baddeleyite-type hafnium oxide, Mg substituting for Hf (MgHf), net magnetization 2 μB (q = +2), 1 μB (q = +1) / DD-r2SCAN (remark: the same atoms are lower as another defect; such values missed their lab check) / vertical emission energy for radiative electron capture at charge state +2: 4.59 eV